r²SCAN+rVV10 with PBEsol's Born charges and ε∞ run on Ruddlesden-Popper Sr5Ti4O13 with 2 Ba for Sr in 2 formula units, lowest arrangement found, stress-free, space group Cm, the ideal Ruddlesden-Popper cell's axes a ≤ b, single domain at 0 K and fixed strain (remark: this method missed its lab check; a very soft mode makes the permittivity uncertain along one axis; functionals disagree on whether it's polar; the cell is polar, so this may be a frozen ferroelectric's response) finished: lowest principal static permittivity = 53.5, middle principal static permittivity = 311, highest principal static permittivity = 520
r²SCAN+rVV10 with PBEsol's Born charges and ε∞ run on perovskite-phase SrHfO3 with 2 bismuth substituted for strontium and 1 strontium vacancy for every 8 formula units, lowest arrangement found, stress-free, space group Pm, pseudocubic axes a ≤ b ≤ c, single domain at 0 K and fixed strain (remark: this method missed its lab check; the cell is polar, so this may be a frozen ferroelectric's response) finished: lowest principal static permittivity = 25.1, middle principal static permittivity = 35.9, highest principal static permittivity = 40.3
LDA run on perovskite SrZrO3 with 1 Nb for Zr and 1 N for O in 8 formula units, lowest arrangement found, stress-free, space group P1, pseudocubic axes a ≤ b ≤ c, single domain at 0 K and fixed strain (remark: the same calculation in r2SCAN+rVV10 missed its lab check; the cell is polar, so this may be a frozen ferroelectric's response) finished: lowest principal static permittivity = 32.3, middle principal static permittivity = 36.2, highest principal static permittivity = 40.8
LDA run on Bi/Sc co-doped BaTiO3 perovskite (1 Bi replacing Ba and 1 Sc replacing Ti per 8 f.u.), one quasi-random cell, stress-free, space group R3m, pseudocubic axes a ≤ b ≤ c, single domain at 0 K and fixed strain (remark: the same calculation in r2SCAN+rVV10 missed its lab check; the cell is polar, so this may be a frozen ferroelectric's response) finished: lowest principal static permittivity = 31.6, middle principal static permittivity = 81.2, highest principal static permittivity = 81.2
r²SCAN+rVV10 with PBEsol's Born charges and ε∞ run on Na/Ta co-doped CaTiO3 perovskite (2 Na replacing Ca and 2 Ta replacing Ti per 8 f.u.), one quasi-random cell, stress-free, space group P1, pseudocubic axes a ≤ b ≤ c, single domain at 0 K and fixed strain (remark: this method missed its lab check; the perovskite cell's tilts and polarity may come from its cation order; the cell is polar, so this may be a frozen ferroelectric's response; its force constants are noisier than usual; r2SCAN+rVV10 overestimates undoped CaTiO3's permittivity) finished: lowest principal static permittivity = 58.1, middle principal static permittivity = 154, highest principal static permittivity = 291
GGA-PBEsol run on rutile TiO2 with 1 Y for Ti and 1 P for Ti in 16 formula units, lowest arrangement found, stress-free, space group P1, the ideal rutile cell's axes a ≤ b, single domain at 0 K and fixed strain (remark: the same calculation in r2SCAN+rVV10 missed its lab check; the rutile cell can't hold a distortion that may lower it; the cell is polar, so this may be a frozen ferroelectric's response; undoped rutile TiO2 comes out much too soft) finished: lowest principal static permittivity = 90.5, middle principal static permittivity = 213, highest principal static permittivity = 313
r²SCAN+rVV10 with PBEsol's Born charges and ε∞ run on NaTaO3 perovskite, (110) film at +2% biaxial strain, space group Pna21, pseudocubic axes a ≤ b, single domain at 0 K and fixed strain (remark: this method missed its lab check; functionals disagree on how polar it is; the cell is polar, so this may be a frozen ferroelectric's response; its force constants are noisier than usual; the soft mode is very sensitive to the pseudopotentials) finished: lowest principal static permittivity = 96.2, middle principal static permittivity = 128, highest principal static permittivity = 242
r²SCAN+rVV10 with PBEsol's Born charges and ε∞ run on rock-salt-structured SrO with Sr-site Mg substitution (2 in 16 f.u.), one quasi-random cell, stress-free, space group Cm, pseudocubic axes a ≤ b ≤ c, single domain at 0 K and fixed strain (remark: this method missed its lab check) finished: lowest principal static permittivity = 17.1, middle principal static permittivity = 18.2, highest principal static permittivity = 36.7
r²SCAN+rVV10 with PBEsol's Born charges and ε∞ run on Na/Nb co-doped SrTiO3 perovskite (1 Na replacing Sr and 1 Nb replacing Ti per 8 f.u.), one quasi-random cell, stress-free, space group Cm, pseudocubic axes a ≤ b ≤ c, single domain at 0 K and fixed strain (remark: this method missed its lab check; a very soft mode makes the permittivity uncertain along one axis; the cell is polar, so this may be a frozen ferroelectric's response; its force constants are noisier than usual; omits the quantum motion that keeps real SrTiO3 non-polar) finished: lowest principal static permittivity = 90.0, middle principal static permittivity = 127, highest principal static permittivity = 193
r²SCAN+rVV10 with PBEsol's Born charges and ε∞ run on rutile TiO2 with 1 In for Ti and 1 P for Ti in 16 formula units, lowest arrangement found, stress-free, space group Cm, the ideal rutile cell's axes a ≤ b, single domain at 0 K and fixed strain (remark: this method missed its lab check; the cell is polar, so this may be a frozen ferroelectric's response; undoped rutile TiO2 comes out much too soft) finished: lowest principal static permittivity = 113, middle principal static permittivity = 143, highest principal static permittivity = 367
GGA-PBEsol run on Si-alloyed SrZrO3 perovskite with 1 Si on the Zr sublattice per 8 formula units, stress-free, space group R-3, pseudocubic axes a ≤ b ≤ c, single domain at 0 K and fixed strain (remark: the same calculation in r2SCAN+rVV10 missed its lab check) finished: lowest principal static permittivity = 38.0, middle principal static permittivity = 38.0, highest principal static permittivity = 78.0
r²SCAN+rVV10 with PBEsol's Born charges and ε∞ run on anatase TiO2 supercell of 16 formula units with 1 Nd substituting for Ti and 1 F for O, lowest arrangement found, stress-free, space group P1, the ideal anatase cell's axes a ≤ b, single domain at 0 K and fixed strain (remark: this method missed its lab check; the cell is polar, so this may be a frozen ferroelectric's response) finished: lowest principal static permittivity = 29.2, middle principal static permittivity = 49.1, highest principal static permittivity = 62.5
GGA-PBEsol run on perovskite-phase SrZrO3 with 1 aluminum and 1 niobium co-substituted for zirconium in every 8 formula units, lowest arrangement found, stress-free, space group P-1, pseudocubic axes a ≤ b ≤ c, single domain at 0 K and fixed strain (remark: the same calculation in r2SCAN+rVV10 missed its lab check) finished: lowest principal static permittivity = 37.2, middle principal static permittivity = 38.7, highest principal static permittivity = 89.7
r²SCAN+rVV10 with PBEsol's Born charges and ε∞ run on La/Sc co-doped BaTiO3 perovskite (2 La replacing Ba and 2 Sc replacing Ti per 8 f.u.), one quasi-random cell, stress-free, space group Cm, pseudocubic axes a ≤ b ≤ c, single domain at 0 K and fixed strain (remark: this method missed its lab check; the cell is polar, so this may be a frozen ferroelectric's response) finished: lowest principal static permittivity = 35.7, middle principal static permittivity = 56.9, highest principal static permittivity = 70.4
r²SCAN+rVV10 with PBEsol's Born charges and ε∞ run on a (101) superlattice of rutile TiO2 and ZrO2, 3 and 1 cation planes in turn, stress-free, space group P21/c, the ideal rutile cell's axes, single domain at 0 K and fixed strain (remark: this method missed its lab check; the rutile cell can't hold a distortion that may lower it; undoped rutile TiO2 comes out much too soft) finished: lowest principal static permittivity = 116, middle principal static permittivity = 241, highest principal static permittivity = 311
GGA-PBEsol run on perovskite SrZrO3 with 1 Sc substituting for Zr and 1 H interstitial per 8 formula units, lowest arrangement found, stress-free, space group P1, pseudocubic axes a ≤ b ≤ c, single domain at 0 K and fixed strain (remark: the same calculation in r2SCAN+rVV10 missed its lab check; the cell is polar, so this may be a frozen ferroelectric's response) finished: lowest principal static permittivity = 29.9, middle principal static permittivity = 33.6, highest principal static permittivity = 39.6